| Formula | System | Method | Remark | Result |
|---|---|---|---|---|
| a-Ga-Zn-O (cation ratio Ga:Zn = 5:1) | O atom (bonded to 2 Ga and 1 Zn; 3.54 Å from the defect) at interstitial H (charge -1; as H on metal; nearest metals Ga at 1.7 Å, Ga at 2.0 Å, Ga at 2.5 Å, Zn at 2.9 Å and Ga at 3.1 Å) | LAK on r²SCAN geometries | such values missed their lab check; a learned potential made the glass; usually not the lowest form at this charge | quadrupole coupling C_Q of ¹⁷O 5.01 MHz |
| clean Rh(111) | surface Rh atom (bonded to 9 Rh, and to C and Al of the adsorbate; 0.2 Å above the adsorbate-free surface's top heavy atom) beside intact adsorbed AlMeCl2, adsorbate coverage of 1.01 per nm² | r²SCAN+rVV10 | - | shortest bond length Rh-Rh 2.65 Å; longest bond length Rh-Rh 2.81 Å; bond length Rh-C (to the adsorbate) 2.16 Å; bond length Rh-Al (to the adsorbate) 2.44 Å |
| a-InGaZnO (In:Ga:Zn = 1:3:6) | O atom (bonded to 1 Ga and 3 Zn; 2.78 Å from the defect) at an O vacancy holding one H (charge +1; as H on metal; the missing O was bonded to 2 Ga and 1 Zn; nearest metals Ga at 1.8 Å, Zn at 2.3 Å, Ga at 2.3 Å, Zn at 3.1 Å and Ga at 3.1 Å) | r²SCAN | not checked against measurements; a learned potential made the glass; without the cell's charged background, about 0.2 eV higher per unit of positive charge; with the core hole its sign may differ | initial-state O 1s binding-energy shift (relative to its element's mean in the defect-free film) 0.18 eV; initial-state O 1s binding-energy shift (relative to the same atom without the defect) -0.02 eV |
| SiH₂I(ads) → SiHI(ads) + H(ads) on NiSi(111) with mixed Ni/Si termination | - | rev-vdW-DF2 | not checked against measurements | reaction energy (each species adsorbed separately) -0.54 eV |
| H₂O(ad) → OH(ad) + H(ad) on EtCp/Ru(0001) (EtCp precoverage 1.9 × 10¹⁴ cm⁻²) | slab cell with a surface area of 1.59 nm² | rev-vdW-DF2 | not checked against measurements | reaction energy (each species adsorbed separately) -0.55 eV |
| OH-covered Cu₂O(100) (5.6 bridging OH per nm²), a model for native Cu oxide | tricarbonyl(trimethylenemethane)ruthenium adsorbed on a full inhibitor layer of butanethiol (bound by BuSH + OH* → C4H9S* + H2O; 5.6 per nm²), less one molecule per cell,, in-plane cell area 1.43 nm² | r²SCAN+rVV10 | not checked against measurements | molecular adsorption energy (negative if bound) -0.54 eV |
| BuNH2 adsorbed on W(110), with half a layer of O in threefold hollows (2×1) | intact molecule, surface coverage 0.88 nm^-2 | rev-vdW-DF2 | not checked against measurements | adsorption energy (negative if bound) -1.44 eV |
| amorphous Si3N4 with 4.3 F and 4.3 NH per nm² | reaction BuSH → SBu* + H* (by S-H scission, opening one of the surface's Si-N bonds; BuSH = butanethiol), 1.16 nm² cell | ωB97M-V//r²SCAN+rVV10 | r2SCAN+rVV10 missed its lab check on barriers; its edge-sharing tetrahedra may be unusually reactive; one patch of a glass that a learned potential made; the slab has a lower form | activation barrier (from the adsorbed state) 1.24 eV; transition-state energy (relative to the separated reactants) 0.47 eV |
| the reaction NH3* + O* → NH2* + OH* on Co/Si-terminated CoSi2(110) | - | harmonic transition-state theory on rev-vdW-DF2 | this method missed its lab check on barriers; the saddle has no imaginary mode on a rigid slab | log10 of the forward rate constant in s⁻¹ (200 °C, per site at unit coverages) 4.4; log10 of the forward rate constant in s⁻¹ (300 °C, per site at unit coverages) 5.8; log10 of the forward rate constant in s⁻¹ (400 °C, per site at unit coverages) 6.8; log10 of the backward rate constant in s⁻¹ (300 °C, per site at unit coverages) 8.5 |
| gaseous c-C4H6F2⁺ | doublet, cation of: 1,1-difluorocyclobutane | ωB97X-D3(BJ) | - | Hirshfeld charge on each F atom 0.04 e; Hirshfeld charge on the C atom that bears no H 0.27 e; least positive Hirshfeld charge on one CH2 group 0.16 e; most positive Hirshfeld charge on one CH2 group 0.30 e; Hirshfeld spin population on each F atom 0.08; Hirshfeld spin population on the C atom that bears no H 0.23 |
| CH3C(O)2CC(CH2)O adsorbed on Mo(111) | - | r²SCAN+rVV10//rev-vdW-DF2 | the same calculation in rev-vdW-DF2 missed its lab check | formation energy (against CH4(g), H2O(g) and H2(g)) 2.69 eV |
| CH₃N(C)CH₂CH₂N(C)CH₃(ads) → CH₃N(C)CH₂CH₂N(C)CH₂(ads) + H(ads) on CoAl(110) with mixed Al/Co termination | - | harmonic transition-state theory on r²SCAN+rVV10//rev-vdW-DF2 | the same calculation in rev-vdW-DF2 missed its lab check on barriers; the slab's lower magnetic state isn't used | log10 of the forward rate constant in s⁻¹ (200 °C) 1.1; log10 of the forward rate constant in s⁻¹ (300 °C) 3.1; log10 of the forward rate constant in s⁻¹ (400 °C) 4.6; log10 of the backward rate constant in s⁻¹ (300 °C, per site at unit coverages) 4.4 |